Sc2InGaN4 in Ima2 / PET-OMat-S (machine-learned potential) / volume: 14.3 A^3/atom